Computed values

* monoclinic Bi$_{3}$SbTe$_{2}$ (C2/c, #15): GGA-PBEsol N(E) within ~0.4 eV of E$_{F}$ 0.589 states/eV per atom
* rhombohedral TaNb$_{2}$WS$_{8}$ (R3m, #160): rVV10 N(E) within ~0.4 eV of E$_{F}$ 0.539 states/eV per atom